ferroelectric NbLiO<sub>3</sub>, Mn substituting for Nb by r²SCAN => local moment on the Mn atom (charge +1, in its PAW sphere) 1.37 μB, local moment on the Mn atom (charge 0, in its PAW sphere) 2.11 μB, local moment on the Mn atom (charge -1, in its PAW sphere) 2.76 μB, local moment on the Mn atom (charge -2, in its PAW sphere) 3.62 μB, local moment on the Mn atom (charge -3, in its PAW sphere) 4.32 μB